DFT results

| Crystal | Space group | Method | Remark | Formation energy [eV per atom] |
|---|---|---|---|---|
| AlGaS2Te | P43 | DFT-LDA | doubtful: it includes the strain energy of another functional's geometry | -0.76 |